Calculated properties

Within ωB97M-V/SMD//B3LYP-D4, Si–O bond cleavage by H2O in the tin silicate cluster Si(OH)3-OSn(OH)3 in aqueous solution (in neat water with 3 additional explicit waters, associative route) (remark: this method missed its lab check; includes the metal's uptake of water; the metal may hold too few waters; forms with a further bridge, which can be much lower, were left out) is found to have a Gibbs energy of the reactant complex relative to the separated reactants (25 °C) of -40.8 kJ/mol, a Gibbs energy of the first transition state relative to the separated reactants (Si-O forms and H transfer, 25 °C) of 24.1 kJ/mol, a Gibbs energy of the intermediate relative to the separated reactants (adduct, 25 °C) of -0.7 kJ/mol, a Gibbs energy of the second transition state relative to the separated reactants (Si-O breaks, 25 °C) of 8.9 kJ/mol and a Gibbs energy of the product complex relative to the separated reactants (25 °C) of -28.4 kJ/mol.
HF-mediated Si–O bond hydrolysis in Si(OH)3–OSiH3 (SiO2 cluster model) in water (3 extra explicit H2O, [etchant] = 1 M, associative pathway) was studied in ωB97M-V/SMD//B3LYP-D4 (remark: this method missed its lab check), where its Gibbs energy of the reactant complex relative to the separated reactants (25 °C) equals 25.6 kJ/mol, its Gibbs energy of the first transition state relative to the separated reactants (Si-O forms, 25 °C) equals 61.5 kJ/mol, its Gibbs energy of the first intermediate relative to the separated reactants (adduct, 25 °C) equals 59.2 kJ/mol, its Gibbs energy of the second intermediate relative to the separated reactants (adduct, 25 °C) equals 86.9 kJ/mol, its Gibbs energy of the third intermediate relative to the separated reactants (adduct, 25 °C) equals 79.7 kJ/mol and its Gibbs energy of the product complex relative to the separated reactants (25 °C) equals 36.3 kJ/mol.
the aqueous oxidation of the Si-H bond of Si(OSiH3)(SiH3)(OH)-H (a cluster model of silicon with oxygen) by HO2⁻ (3 additional explicit water molecules, 1 M etchant, stepwise oxidation) was studied in ωB97M-V/C-PCM//B3LYP-D4 (remark: this method missed its lab check), where its Gibbs energy of the reactant complex relative to the separated reactants (25 °C) equals -21.3 kJ/mol, its Gibbs energy of the first transition state relative to the separated reactants (Si-O forms, 25 °C) equals 9.7 kJ/mol, its Gibbs energy of the intermediate relative to the separated reactants (adduct, 25 °C) equals -15.2 kJ/mol and its Gibbs energy of the product complex relative to the separated reactants (25 °C) equals -465.4 kJ/mol.
Within LC-ωPBE-D3(BJ)/SMD//B3LYP-D4, the aqueous cleavage of the Zn-O bond of Zn(OH)(H2O)2-OSn(OH)3 (a cluster model of an oxide of In, Ga, Zn or Sn, such as IGZO or ITO) by water (hydrolytic cleavage in neat water with 3 additional explicit waters) (remark: this method missed its lab check; includes the metal's uptake of water; the metal may hold too few waters; forms with a further bridge, which can be much lower, were left out) is found to have a Gibbs energy of the reactant complex relative to the separated reactants (25 °C) of -71.2 kJ/mol, a Gibbs energy of the transition state relative to the separated reactants (Zn-O breaks, 25 °C) of -42.6 kJ/mol and a Gibbs energy of the product complex relative to the separated reactants (25 °C) of -62.0 kJ/mol.
Within r2SCAN-D4/SMD//B3LYP-D4, the breaking of the Al-O bond by HF(aq) in aluminum silicate modeled as the cluster Al(OH)2(H2O)-OSi(OH)3 (3 additional explicit waters, etchant concentration 1 mol/L, via initial coordination of the entering group to the metal) (remark: this method missed its lab check; includes the metal's uptake of water; the metal may hold too few waters; forms with a further bridge, which can be much lower, were left out) is found to have a Gibbs energy of the reactant complex relative to the separated reactants (25 °C) of -21.3 kJ/mol, a Gibbs energy of the first transition state relative to the separated reactants (Al-F forms and H transfer, 25 °C) of 4.5 kJ/mol, a Gibbs energy of the first intermediate relative to the separated reactants (with the bond whole and a new group other than water on the metal, 25 °C) of -54.1 kJ/mol, a Gibbs energy of the second transition state relative to the separated reactants (H transfer, 25 °C) of -29.5 kJ/mol, a Gibbs energy of the second intermediate relative to the separated reactants (with the bond whole and a new group other than water on the metal, 25 °C) of -33.0 kJ/mol and a Gibbs energy of the third transition state relative to the separated reactants (Al-O breaks, 25 °C) of -11.6 kJ/mol.
Within r2SCAN-D4/SMD//B3LYP-D4, the reaction of H3O⁺(aq) with the SiBN model cluster Si(OH)3-NHBH2 that hydrolyzes the Si–N bond (3 extra explicit H2O, [etchant] = 1 M, associative pathway) (remark: this method missed its lab check; probably too high, as the hydronium must stay beside the bond) is found to have a Gibbs energy of the reactant complex relative to the separated reactants (25 °C) of 22.2 kJ/mol, a Gibbs energy of the first transition state relative to the separated reactants (Si-O forms, 25 °C) of 92.6 kJ/mol, a Gibbs energy of the intermediate relative to the separated reactants (adduct, 25 °C) of 69.8 kJ/mol, a Gibbs energy of the second transition state relative to the separated reactants (Si-N breaks and 2 H transfers, 25 °C) of 64.6 kJ/mol and a Gibbs energy of the product complex relative to the separated reactants (25 °C) of -7.2 kJ/mol.
the aqueous cleavage of the B-O bond of B(OH)2-OB(OH)2 (a cluster model of B2O3) by F⁻ (3 further explicit waters, etchant at 1 mol/L, associative path) was studied in DLPNO-CCSD(T)/CBS//B3LYP-D4 plus ωB97M-V/SMD solvation (remark: this method missed its lab check), where its Gibbs energy of the reactant complex relative to the separated reactants (25 °C) equals 15.6 kJ/mol, its Gibbs energy of the first transition state relative to the separated reactants (B-F forms, 25 °C) equals 35.2 kJ/mol, its Gibbs energy of the intermediate relative to the separated reactants (adduct, 25 °C) equals 5.5 kJ/mol, its Gibbs energy of the second transition state relative to the separated reactants (B-O breaks, 25 °C) equals 70.1 kJ/mol and its Gibbs energy of the product complex relative to the separated reactants (25 °C) equals 6.1 kJ/mol.
Within LC-ωPBE-D3(BJ)/SMD//B3LYP-D4, the breaking of the Zr-O bond by H3PO4(aq) in zirconium silicate modeled as the cluster Zr(OH)3-OSi(OH)3 (3 additional explicit waters, etchant concentration 1 mol/L, via initial coordination of the entering group to the metal) (remark: this method missed its lab check; includes the metal's uptake of water; the metal may hold too few waters; forms with a further bridge, which can be much lower, were left out) is found to have a Gibbs energy of the reactant complex relative to the separated reactants (25 °C) of -63.3 kJ/mol, a Gibbs energy of the first transition state relative to the separated reactants (Zr-O forms, 25 °C) of -25.2 kJ/mol, a Gibbs energy of the first intermediate relative to the separated reactants (with the bond whole and a new group other than water on the metal, 25 °C) of -82.2 kJ/mol, a Gibbs energy of the second intermediate relative to the separated reactants (with the bond whole and a new group other than water on the metal, 25 °C) of -45.2 kJ/mol, a Gibbs energy of the third transition state relative to the separated reactants (Zr-O breaks, 25 °C) of -29.8 kJ/mol and a Gibbs energy of the product complex relative to the separated reactants (25 °C) of -47.3 kJ/mol.
Si nitride Si-N scission by HF (Si(NH2)2(OH)-NH2 cluster, aqueous phase) (3 extra explicit H2O, [etchant] = 1 M, associative pathway) was studied in ωB97M-V/SMD//B3LYP-D4 (remark: this method missed its lab check), where its Gibbs energy of the reactant complex relative to the separated reactants (25 °C) equals -9.8 kJ/mol, its Gibbs energy of the first transition state relative to the separated reactants (Si-F forms, 25 °C) equals 10.1 kJ/mol, its Gibbs energy of the first intermediate relative to the separated reactants (adduct, 25 °C) equals -50.4 kJ/mol, its Gibbs energy of the second intermediate relative to the separated reactants (adduct, 25 °C) equals -47.5 kJ/mol, its Gibbs energy of the second transition state relative to the separated reactants (Si-N breaks, 25 °C) equals -33.9 kJ/mol and its Gibbs energy of the product complex relative to the separated reactants (25 °C) equals -93.1 kJ/mol.
Within ωB97M-V/C-PCM//B3LYP-D4, the reaction of the OH⁻ anion with WO2(OH)–OWO2OH (model compound for WO3) that cleaves the W–O linkage in water (microsolvated by 6 additional H2O, c(etchant) = 1 mol/L, bond hydrolysis) (remark: this method missed its lab check; includes the metal's uptake of water; the metal may hold too few waters; forms with a further bridge, which can be much lower, were left out) is found to have a Gibbs energy of the reactant complex relative to the separated reactants (25 °C) of -123.7 kJ/mol, a Gibbs energy of the transition state relative to the separated reactants (W-O breaks, 25 °C) of -109.3 kJ/mol and a Gibbs energy of the product complex relative to the separated reactants (25 °C) of -110.4 kJ/mol.
the aqueous cleavage of the Zn-O bond of Zn(OH)(H2O)2-OSn(OH)3 (a cluster model of an oxide of In, Ga, Zn or Sn, such as IGZO or ITO) by F⁻ (3 additional explicit waters, etchant concentration 1 mol/L, via initial coordination of the entering group to the metal) was studied in ωB97M-V/C-PCM//B3LYP-D4 (remark: this method missed its lab check; includes the metal's uptake of water; the metal may hold too few waters; forms with a further bridge, which can be much lower, were left out), where its Gibbs energy of the reactant complex relative to the separated reactants (25 °C) equals -86.0 kJ/mol, its Gibbs energy of the first transition state relative to the separated reactants (Zn-F forms, 25 °C) equals -56.9 kJ/mol, its Gibbs energy of the intermediate relative to the separated reactants (with the bond whole and a new group other than water on the metal, 25 °C) equals -120.6 kJ/mol, its Gibbs energy of the second transition state relative to the separated reactants (Zn-O breaks, 25 °C) equals -78.7 kJ/mol and its Gibbs energy of the product complex relative to the separated reactants (25 °C) equals -92.2 kJ/mol.
Within ωB97M-V/SMD//B3LYP-D4, NH3-induced Ge-H cleavage in GeH(GeH3)2-H (Ge cluster model, aqueous) (adduct-free direct pathway, 1 M etchant, 3 added explicit waters) (remark: this method missed its lab check) is found to have a Gibbs energy of the reactant complex relative to the separated reactants (25 °C) of 27.0 kJ/mol, a Gibbs energy of the intermediate relative to the separated reactants (with the bond broken and a new group on the center, 25 °C) of 165.5 kJ/mol, a Gibbs energy of the second transition state relative to the separated reactants (2 H transfers, 25 °C) of 174.2 kJ/mol and a Gibbs energy of the product complex relative to the separated reactants (25 °C) of 50.1 kJ/mol.